First-principles data

When N_O at the 180° domain wall on (010) in polar orthorhombic Hf0.5Zr0.5O2 (space group Pca2_1) (Pbca-like DW, reversed tetragonal mode, in-register polar layers, c-layered cations, q = -1, O site (CN = 3) at nonpolar parent position (0.25, 0.75, 0.25), ADW = 53 Å² per defect, DW motion via the through-cation-plane O path) is calculated with r2SCAN on r2SCAN+rVV10 geometries (remark: not checked against measurements; uncorrected for its images' field, which can attract the wall), the Ea for the wall step through the defect, easier direction is 0.780 eV, the domain-wall step barrier through the defect, harder direction is 0.835 eV, the overall barrier to wall passage through the defect, lower-barrier direction is 0.824 eV and the highest overall energy barrier for domain-wall motion past the defect in the harder direction is 0.859 eV.
We ran r2SCAN+rVV10 on Gd_Hf–V_O pair at the 180° (010) DW in polar o-phase HfO2 (Pca2_1) (opposite sign of tetragonal distortion in the two domains, no polar-layer offset, local Pbca structure, defect of charge +1 at fractional coordinates (0, 0, 0) and (0.25, -0.25, 0.25) of the paraelectric parent, 3-coordinated oxygen site, wall area 53 Å² per defect, oxygen crosses the cation plane as the wall moves) (remark: not checked against measurements; uncorrected for its images' field, which can attract the wall) and found that its Ea for the wall step through the defect, easier direction is 0.886 eV, its domain-wall step barrier through the defect, harder direction is 1.019 eV, its overall barrier to wall passage through the defect, lower-barrier direction is 0.977 eV and its highest overall energy barrier for domain-wall motion past the defect in the harder direction is 1.019 eV.
When Gd in place of Hf at the 180° domain wall on (010) in polar orthorhombic (Pca21) Hf0.5Zr0.5O2 (with the tetragonal pattern reversed and the polar layers in register, which is locally Pbca, cations ordered in planes that alternate along c, charge -1, defect at (0, 0, 0) of the non-polar parent's cell, one defect per 53 Å² of wall, wall moving with oxygen crossing the cation plane) is calculated with LDA on r2SCAN+rVV10 geometries (remark: not checked against measurements; uncorrected for its images' field, which can attract the wall), the Ea for the wall step through the defect, easier direction is 0.793 eV, the domain-wall step barrier through the defect, harder direction is 0.851 eV, the overall barrier to wall passage through the defect, lower-barrier direction is 0.844 eV and the highest overall energy barrier for domain-wall motion past the defect in the harder direction is 0.888 eV.
When a vacancy of Ga paired with O in place of N at the 180° domain wall on (10-10) in wurtzite GaN (the zigzag inversion boundary IDB*, charge -2, defect at (0.333, 0.667, 0) and (0.333, 0.667, -0.5) of the non-polar parent's cell, one defect per 99 Å² of wall, wall moving held flat) is calculated with r2SCAN+rVV10 (remark: not checked against measurements; the defect partly reverses its neighbours; uncorrected for its images' field, which can attract the wall), the Ea for the wall step through the defect, easier direction is 2.138 eV, the domain-wall step barrier through the defect, harder direction is 2.702 eV, the overall barrier to wall passage through the defect, lower-barrier direction is 3.712 eV and the highest overall energy barrier for domain-wall motion past the defect in the harder direction is 4.763 eV.
When Ta substituting for Ti at the 180° domain wall on (100) in tetragonal PbTiO3 (a and b constrained to SrTiO3 substrate values, total defect charge q = +1, defect at x, y, z = (0.5, 0.5, 0.5) in the non-polar parent phase cell, one per 65 Å² of wall area, no bowing or kinks during wall motion) is calculated with HSE06 on r2SCAN+rVV10 geometries (remark: not checked against measurements; uncorrected for its images' field, which can attract the wall; may not be converged with the cell's length), the Ea for the wall step through the defect, easier direction is 0.355 eV, the domain-wall step barrier through the defect, harder direction is 0.355 eV, the overall barrier to wall passage through the defect, lower-barrier direction is 0.452 eV and the highest overall energy barrier for domain-wall motion past the defect in the harder direction is 0.454 eV.
We ran LDA on r2SCAN+rVV10 geometries on Ca substituting for Ba at the 180° domain wall on (100) in tetragonal BaTiO3 (a and b constrained to SrTiO3 substrate values, total defect charge q = 0, defect at x, y, z = (0, 0, 0) in the non-polar parent phase cell, one per 65 Å² of wall area, no bowing or kinks during wall motion) (remark: not checked against measurements; the defect partly reverses its neighbours; may not be converged with the cell's length) and found that its Ea for the wall step through the defect, easier direction is 0.272 eV, its domain-wall step barrier through the defect, harder direction is 0.487 eV, its overall barrier to wall passage through the defect, lower-barrier direction is 0.488 eV and its highest overall energy barrier for domain-wall motion past the defect in the harder direction is 0.489 eV.
When Sc_Al at the 180° (10-10) domain wall in wurtzite AlN (zigzag IDB* held planar during migration, +2% biaxial strain normal to the polar axis, one defect in charge state 0 per 93 Å² of boundary) is calculated with r2SCAN on r2SCAN+rVV10 geometries (remark: not checked against measurements), the Ea for the wall step through the defect, easier direction is 2.455 eV, the domain-wall step barrier through the defect, harder direction is 2.612 eV, the overall barrier to wall passage through the defect, lower-barrier direction is 2.668 eV, the highest overall energy barrier for domain-wall motion past the defect in the harder direction is 2.679 eV and the barrier to domain-wall motion in the defect-free reference, same wall area is 2.541 eV.
We ran r2SCAN on r2SCAN+rVV10 geometries on Mg_Hf at the 180° domain wall on (010) in polar orthorhombic Hf0.5Zr0.5O2 (space group Pca2_1) (cations ordered in alternating (001) layers, Pbca-type wall reversing the tetragonal pattern but keeping polar-layer registry, q = -2 defect on the (0, 0, 0) site of the paraelectric parent cell, one per 53 Å² of wall, switching path with O going through the cation plane) (remark: not checked against measurements; uncorrected for its images' field, which can attract the wall) and found that its Ea for the wall step through the defect, easier direction is 0.911 eV, its domain-wall step barrier through the defect, harder direction is 0.960 eV, its overall barrier to wall passage through the defect, lower-barrier direction is 0.927 eV and its highest overall energy barrier for domain-wall motion past the defect in the harder direction is 0.960 eV.
When a vacancy on the O sublattice at the 180° ferroelectric domain wall on (010) in polar orthorhombic (Pca2₁) HfO2 (tetragonal order reversed and polar layers in registry across the DW (local Pbca structure), defect charge 0, site (0.25, 0.75, 0.25) of the nonpolar reference cell, O site coordination 3, 1 defect/106 Å² of DW, DW propagation by O displacement across the cation plane) is calculated with PBEsol on r2SCAN+rVV10 geometries (remark: not checked against measurements), the Ea for the wall step through the defect, easier direction is 1.250 eV, the domain-wall step barrier through the defect, harder direction is 1.308 eV, the overall barrier to wall passage through the defect, lower-barrier direction is 1.522 eV, the highest overall energy barrier for domain-wall motion past the defect in the harder direction is 1.535 eV and the barrier to domain-wall motion in the defect-free reference, same wall area is 1.488 eV.
When Ga_Zn at the 180° (21-30) domain wall in wurtzite ZnO (IDB* inversion domain boundary, kinks every 2½ unit cells, wall step by motion of these kinks, defect charge +1, 1 defect per 89 Å² of wall) is calculated with LDA on r2SCAN+rVV10 geometries (remark: not checked against measurements; uncorrected for its images' field, which can attract the wall), the Ea for the wall step through the defect, easier direction is 0.547 eV, the domain-wall step barrier through the defect, harder direction is 0.547 eV, the overall barrier to wall passage through the defect, lower-barrier direction is 0.607 eV and the highest overall energy barrier for domain-wall motion past the defect in the harder direction is 0.616 eV.
We ran r2SCAN+rVV10 on a 180° domain wall on (100) in tetragonal PbTiO3 containing an O vacancy (a and b constrained to SrTiO3 substrate values, total defect charge q = +2, defect at x, y, z = (0.5, 0.5, 0) in the non-polar parent phase cell, one per 145 Å² of wall area, no bowing or kinks during wall motion) (remark: not checked against measurements; uncorrected for its images' field, which can attract the wall) and found that its Ea for the wall step through the defect, easier direction is 0.479 eV, its domain-wall step barrier through the defect, harder direction is 0.479 eV, its overall barrier to wall passage through the defect, lower-barrier direction is 1.079 eV and its highest overall energy barrier for domain-wall motion past the defect in the harder direction is 1.080 eV.
When N in place of O at the 180° domain wall on (010) in polar orthorhombic (Pca21) ZrO2 (with the tetragonal pattern reversed and the polar layers in register, which is locally Pbca, charge -1, defect at (0.25, 0.75, 0.25) of the non-polar parent's cell, 3-fold O site, one defect per 54 Å² of wall, wall moving with oxygen crossing the cation plane) is calculated with LDA on r2SCAN+rVV10 geometries (remark: not checked against measurements; uncorrected for its images' field, which can attract the wall), the Ea for the wall step through the defect, easier direction is 0.646 eV, the domain-wall step barrier through the defect, harder direction is 0.684 eV, the overall barrier to wall passage through the defect, lower-barrier direction is 0.733 eV and the highest overall energy barrier for domain-wall motion past the defect in the harder direction is 0.747 eV.
We ran r2SCAN on r2SCAN+rVV10 geometries on a (10-10) 180° domain wall decorated with a nitrogen vacancy in wurtzite AlN (zigzag inversion domain boundary (IDB*), charge state q = +1, one defect per 185 Å² of wall, planar wall motion) (remark: not checked against measurements; uncorrected for its images' field, which can attract the wall) and found that its Ea for the wall step through the defect, easier direction is 5.293 eV, its domain-wall step barrier through the defect, harder direction is 5.550 eV, its overall barrier to wall passage through the defect, lower-barrier direction is 6.239 eV and its highest overall energy barrier for domain-wall motion past the defect in the harder direction is 6.251 eV.
When B_Al at the 180° (10-10) domain wall in wurtzite AlN (zigzag inversion domain boundary (IDB*), charge state q = 0, one defect per 185 Å² of wall, planar wall motion) is calculated with LDA on r2SCAN+rVV10 geometries (remark: not checked against measurements), the Ea for the wall step through the defect, easier direction is 5.492 eV, the domain-wall step barrier through the defect, harder direction is 5.539 eV, the overall barrier to wall passage through the defect, lower-barrier direction is 5.936 eV, the highest overall energy barrier for domain-wall motion past the defect in the harder direction is 5.936 eV and the barrier to domain-wall motion in the defect-free reference, same wall area is 5.791 eV.
When N_O at the 180° domain wall on (010) in polar orthorhombic HfO2 (space group Pca2_1) (tetragonal order parameter of equal sign on both sides, polar layers in registry, charge q = -1, defect at (0.25, 0.75, 0.25) referred to the nonpolar parent cell, O site (CN 3), 106 Å² of wall per defect, wall moves by O shifting within its tetrahedral cation cage) is calculated with r2SCAN on r2SCAN+rVV10 geometries (remark: not checked against measurements; uncorrected for its images' field, which can attract the wall), the Ea for the wall step through the defect, easier direction is 0.288 eV, the domain-wall step barrier through the defect, harder direction is 0.289 eV, the overall barrier to wall passage through the defect, lower-barrier direction is 0.689 eV and the highest overall energy barrier for domain-wall motion past the defect in the harder direction is 0.691 eV.
We ran HSE06 on r2SCAN+rVV10 geometries on Zn_Al at the 180° (10-10) domain wall in wurtzite AlN (zigzag inversion domain boundary (IDB*), charge state q = -1, one defect per 93 Å² of wall, planar wall motion) (remark: not checked against measurements; uncorrected for its images' field, which can attract the wall) and found that its Ea for the wall step through the defect, easier direction is 3.004 eV, its domain-wall step barrier through the defect, harder direction is 3.230 eV, its overall barrier to wall passage through the defect, lower-barrier direction is 3.224 eV and its highest overall energy barrier for domain-wall motion past the defect in the harder direction is 3.230 eV.